Computed values

Compound  Space group  Method  Remark  Result
tetragonal Ta₄CuNa₃O₁₂  P4₂/nmc  r²SCAN  -  shear modulus 108 GPa; E-modulus 267 GPa
Al (111)/SrCu₂O₂ (100) contact  -  r2SCAN+rVV10 with HSE06 band edges  this method failed a lab check: a barrier's change between two metals on one substrate  n-type SBH 2.00 eV; p-type SBH 1.09 eV
KF (100)/AlGaAs₂ (001) [zincblende (100)] heterojunction  -  r2SCAN+rVV10 with HSE06 band edges  -  barrier height for holes going from KF to AlGaAs₂ -3.86 eV; barrier height for electrons going from AlGaAs₂ to KF 2.79 eV
MoO3 on ZrNCl  -  HSE06 with r2SCAN's spin-orbit shift  unreliable, as it has next to no gap  calculated E_g(ZrNCl) 2.88 eV; calculated E_g(MoO₃) 3.04 eV
W3RuB2  Fmm2  r²SCAN  -  net spin moment 0.00 μB/atom
Ni(001) on MgGa2O4(001) (spinel structure)  -  r2SCAN+rVV10  this method failed a lab check: a work of adhesion's change between two substrates  work of separation W_sep 1.26 J/m2; adhesion work (no more than twice the surface energy of the metal) 1.26 J/m2; contact angle (CA) 125 deg
BaCeO₃ (001) on a SiC (110) (F4̄3m) substrate  -  r2SCAN+rVV10  -  work of separation W_sep 2.18 J/m2; closest atomic contact across the interface 1.67 Å; interfacial dipole -2.28 eV
Na₂S (111)/GaP (111)B heterojunction  -  r2SCAN+rVV10 with HSE06 band edges  -  barrier height for holes going from Na₂S to GaP -1.04 eV; barrier height for electrons going from GaP to Na₂S 0.331 eV